DFT results

| Crystal | System | Method | Remark | Integrated spin density summed over all H sites [electrons] | Integrated spin density summed over all O sites [electrons] | Integrated spin density summed over all Si sites [electrons] |
|---|---|---|---|---|---|---|
| alpha-quartz silica | H-H pair (Hᵢ–Hᵢ), q = -1, S = 1/2, approximately C2 symmetry | r2SCAN on HSE06 geometries | this charge is never the stable one | 0.80 | 0.15 | 0.05 |